Task: estimate the r²SCAN result for an ordered alloy formed by replacing 1 out of every 16 W atoms with Mn in W (tungsten) in Im-3m, no. 229 (uncharged W15Mn ordered cell, symmetry Pm-3m, pulled along [100] under uniaxial stress).
Answer: true stress σ at a tensile strain of 15% 29.4 GPa, true stress σ at a tensile strain of 17.5% 28.8 GPa and true stress σ at a tensile strain of 20% 25.8 GPa